DFT-r2SCAN gives an O atom (bonded to 3 Ga at 1.82 to 2.01 Å) in amorphous Ga-Zn oxide (Ga:Zn = 5:1) (defect-free, quenched sample 3) (remark: such values missed their lab check; a learned potential made the glass) a ¹⁷O quadrupole coupling constant (C_Q) of 6.83 MHz and an electric-field-gradient (EFG) asymmetry η of 0.38.
HSE06 on r²SCAN geometries gives an O atom (bonded to 2 In and 1 Ga at 1.78 to 2.13 Å) in amorphous indium-gallium oxide (1:2 In:Ga) (non-defective cell, melt-quench realization 3) (remark: such values missed their lab check; a learned potential made the glass) a ¹⁷O quadrupole coupling constant (C_Q) of 6.59 MHz.
LAK on r²SCAN geometries predicts that an O atom (bonded to 3 In; 2.88 Å from the defect) at interstitial H (charge -1; as H on metal; nearest metals In at 1.8 Å, In at 3.1 Å, In at 3.4 Å, In at 3.5 Å and In at 3.5 Å) in amorphous indium gallium zinc oxide with an atomic ratio of In:Ga:Zn = 4:1:1 (remark: such values missed their lab check; a learned potential made the glass; usually not the lowest form at this charge) has a ¹⁷O quadrupole coupling constant (C_Q) of 4.76 MHz.
HSE06 on r²SCAN geometries predicts that an O atom (bonded to 2 In and 2 Ga; 3.91 Å from the defect) at an O vacancy with one H 2.1 Å away (charge -1; as H on metal; the missing O was bonded to 1 In, 1 Ga and 1 Zn; the metals nearest to the vacant site are Zn at 1.5 Å, Ga at 1.6 Å, In at 2.4 Å, Ga at 3.1 Å and Zn at 3.3 Å) in amorphous In-Ga-Zn oxide (In:Ga:Zn = 1:3:2) (remark: such values missed their lab check; a learned potential made the glass; the structure isn't a minimum in HSE06; metals trap two of the electrons, and in HSE06 such forms are almost never as stable as charge +1) has a ¹⁷O quadrupole coupling constant (C_Q) of 3.79 MHz.
DFT-r2SCAN predicts that an O atom (bonded to 1 Ga and 2 Zn; 1.85 Å from the defect) at interstitial H (charge +1; as a hydroxyl; nearest metals Ga at 2.4 Å, Ga at 2.4 Å, Zn at 2.5 Å, Zn at 2.6 Å and Zn at 2.9 Å) in amorphous gallium-zinc oxide (1:1 Ga:Zn) (remark: such values missed their lab check; a learned potential made the glass; the sign means little, as η is near 1) has a ¹⁷O quadrupole coupling constant (C_Q) of -4.37 MHz and an electric-field-gradient (EFG) asymmetry η of 0.95.
DFT-r2SCAN predicts that an O atom (bonded to 3 In; to 4 In without the defect; 3.94 Å from the defect) at two interstitial H from a split H2 (charge 0; as one H on metal and a hydroxyl; the metals nearest to either H are In at 1.9 Å, In at 2.1 Å, In at 2.6 Å, In at 2.6 Å and In at 3.1 Å) in amorphous form of In$_{2}$O$_{3}$ (remark: such values missed their lab check; a learned potential made the glass; includes a lasting rearrangement of the glass) has a ¹⁷O quadrupole coupling constant (C_Q) of 5.11 MHz and an electric-field-gradient (EFG) asymmetry η of 0.59.
DFT-r2SCAN gives an O atom (bonded to 3 Zn; to 1 In and 3 Zn without the defect; 3.26 Å from the defect) at an O vacancy holding one H (charge +1; as H on metal; the missing O was bonded to 1 Ga and 3 Zn; nearest metals Zn at 1.8 Å, Zn at 1.8 Å, Zn at 2.2 Å, Ga at 2.7 Å and Zn at 3.3 Å) in amorphous indium gallium zinc oxide with an atomic ratio of In:Ga:Zn = 1:1:2 (remark: such values missed their lab check; a learned potential made the glass) a ¹⁷O quadrupole coupling constant (C_Q) of 1.68 MHz and an electric-field-gradient (EFG) asymmetry η of 0.67.
DFT-r2SCAN predicts that an O atom (bonded to 4 In at 2.03 to 2.32 Å) in amorphous In-Zn oxide (In:Zn = 1:1) (defect-free, quenched sample 6) (remark: such values missed their lab check; a learned potential made the glass) has a ¹⁷O quadrupole coupling constant (C_Q) of -4.52 MHz and an electric-field-gradient (EFG) asymmetry η of 0.43.
HSE06 on r²SCAN geometries gives an O atom (neighbours In at 2.08 Å (which has 5 O), In at 2.12 Å (4 O), In at 2.38 Å (4 O); H at 2.25 Å; 2.16 Å from the defect) at an O vacancy with one H 3.5 Å away (charge -1; as H on metal; the missing O was bonded to 3 In and 1 Ga; the metals nearest to the vacant site are In at 1.6 Å, In at 1.8 Å, In at 2.2 Å, Zn at 3.5 Å and Ga at 3.6 Å) in amorphous InGaZnO4 (remark: such values missed their lab check; a learned potential made the glass; metals trap two of the electrons, and in HSE06 such forms are almost never as stable as charge +1) a ¹⁷O quadrupole coupling constant (C_Q) of 5.14 MHz and an electric-field-gradient (EFG) asymmetry η of 0.35.
DFT-r2SCAN predicts that an O atom (bonded to 2 In and 1 Ga; 3.82 Å from the defect) at an O vacancy holding two H (charge +2; as one H on metal and a hydroxyl; the missing O was bonded to 2 In and 2 Ga; nearest metals Ga at 1.8 Å, Ga at 1.9 Å, In at 2.7 Å, In at 3.2 Å and Ga at 3.5 Å) in amorphous In-Ga oxide (In:Ga = 2:1) (remark: such values missed their lab check; a learned potential made the glass; includes a lasting rearrangement of the glass) has a ¹⁷O quadrupole coupling constant (C_Q) of 3.56 MHz and an electric-field-gradient (EFG) asymmetry η of 0.53.
DFT-r2SCAN gives an O atom (bonded to 3 Ga and 1 Zn; 3.95 Å from the defect) at an O vacancy with one H 3.1 Å away (charge -1; as H on metal; the missing O was bonded to 3 Ga; the metals nearest to the vacant site are Ga at 1.6 Å, Ga at 2.3 Å, Ga at 2.6 Å, Ga at 3.0 Å and Zn at 3.2 Å) in amorphous indium gallium zinc oxide with an atomic ratio of In:Ga:Zn = 1:4:1 (remark: such values missed their lab check; a learned potential made the glass; it may ionize in a larger cell; metals trap two of the electrons, and in HSE06 such forms are almost never as stable as charge +1; includes a lasting rearrangement of the glass) a ¹⁷O quadrupole coupling constant (C_Q) of 2.15 MHz and an electric-field-gradient (EFG) asymmetry η of 0.86.
LAK on r²SCAN geometries gives an O atom (bonded to 3 In and 1 Zn; 2.99 Å from the defect) at an O vacancy holding one H (charge +1; as H on metal; the missing O was bonded to 2 In and 1 Ga; nearest metals Ga at 1.8 Å, In at 2.1 Å, In at 2.6 Å, In at 3.2 Å and In at 3.7 Å) in amorphous indium gallium zinc oxide with an atomic ratio of In:Ga:Zn = 3:1:1 (remark: such values missed their lab check; a learned potential made the glass) a ¹⁷O quadrupole coupling constant (C_Q) of 2.09 MHz.
LAK on r²SCAN geometries gives an O atom (bonded to 4 Zn; 3.94 Å from the defect) at an O vacancy (charge +2; the missing O was bonded to 1 Ga and 3 Zn; nearest metals Zn at 2.3 Å, Zn at 2.4 Å, Zn at 2.7 Å, Ga at 3.0 Å and Ga at 3.5 Å) in amorphous Ga-Zn oxide (Ga:Zn = 1:2) (remark: such values missed their lab check; a learned potential made the glass) a ¹⁷O quadrupole coupling constant (C_Q) of -1.29 MHz.
DFT-r2SCAN predicts that an O atom (neighbours Zn at 1.89 Å (which has 4 O), Zn at 1.94 Å (4 O), Zn at 1.96 Å (3 O), Zn at 2.04 Å (5 O); 2.79 Å from the defect) at interstitial H (charge -1; as H on metal; nearest metals Zn at 1.7 Å, Zn at 1.7 Å, Zn at 2.9 Å, Zn at 3.1 Å and Zn at 3.2 Å) in amorphous In-Zn oxide (In:Zn = 1:5) (remark: such values missed their lab check; a learned potential made the glass; usually not the lowest form at this charge) has a ¹⁷O quadrupole coupling constant (C_Q) of 2.49 MHz and an electric-field-gradient (EFG) asymmetry η of 0.71.
DFT-r2SCAN gives an O atom (bonded to 1 In and 3 Zn; 2.81 Å from the defect) at interstitial H (charge -1; as H on metal; nearest metals Zn at 1.6 Å, Zn at 1.7 Å, Ga at 2.5 Å, Zn at 2.5 Å and Ga at 3.0 Å) in amorphous indium gallium zinc oxide with an atomic ratio of In:Ga:Zn = 2:1:3 (remark: such values missed their lab check; a learned potential made the glass; usually not the lowest form at this charge) a ¹⁷O quadrupole coupling constant (C_Q) of -3.19 MHz and an electric-field-gradient (EFG) asymmetry η of 0.40.
DFT-r2SCAN predicts that an O atom (bonded to 1 In and 3 Zn; 2.55 Å from the defect) at an O vacancy with one H 3.5 Å away (charge -1; as H on metal; the missing O was bonded to 1 In and 3 Zn; the metals nearest to the vacant site are Zn at 1.5 Å, Zn at 2.0 Å, Zn at 2.1 Å, In at 2.1 Å and In at 3.5 Å) in amorphous indium-zinc oxide (1:3 In:Zn) (remark: such values missed their lab check; a learned potential made the glass; it may ionize in a larger cell; metals trap two of the electrons, and in HSE06 such forms are almost never as stable as charge +1) has a ¹⁷O quadrupole coupling constant (C_Q) of 3.07 MHz and an electric-field-gradient (EFG) asymmetry η of 0.57.